| formula | symmetry | theory | remark | result |
|---|---|---|---|---|
| SrRhTeO6 | P312 | HSE06 | - | calculated smallest direct gap 1.81 eV |
| KNaSi2O5 | P21/c | HSE06 | - | calculated smallest direct gap 6.42 eV |
| monoclinic TiGe2O6 | C2/c | HSE06 | - | calculated smallest direct gap 5.21 eV |
| monoclinic CaGa4O7 | C2/c | HSE06 | - | calculated smallest direct gap 4.48 eV |
| Au3InGa2Se6 | I-4 | HSE06+D3 | - | calculated smallest direct gap 0.23 eV; calculated band-gap energy (incl. SOC) 0.17 eV; calculated density 7.45 g/cc; energy relative to the most stable decomposition products 84 meV per atom |
| monoclinic Cs3PrO3 | C2/m | r²SCAN0 | 4f levels left out | calculated smallest direct gap 4.28 eV |
| monoclinic Bi3AsSe3 | P21/m | HSE06 | - | calculated smallest direct gap 0.71 eV |
| Cs2GaF5 | P4/mmm | HSE06 | - | calculated smallest direct gap 7.97 eV |
| ZnAl2S4 | I-4 | r²SCAN | - | calculated smallest direct gap 3.76 eV |
| monoclinic Mn5Si3O12 | C2/c | HSE06 | - | calculated smallest direct gap 2.76 eV |
| rhombohedral HgCdTeSe | R3m | HSE06 | - | calculated smallest direct gap 0.40 eV |
| Zn2Sn2Sb3P | C2 | HSE06 | - | calculated smallest direct gap 0.64 eV; calculated band-gap energy (incl. SOC) 0.48 eV |
| tetragonal Al2GeS | I-42d | r²SCAN+rVV10 | - | calculated smallest direct gap 1.80 eV |
| orthorhombic CsGdCdS3 | Cmcm | HSE06 | - | calculated smallest direct gap 3.74 eV |
| tetragonal MgAl2GeN4 | I-42m | HSE06 | - | calculated smallest direct gap 4.70 eV; calculated band-gap energy (incl. SOC) 4.69 eV |
| orthorhombic BaLa2MgO5 | Immm | HSE06 | - | calculated smallest direct gap 4.25 eV |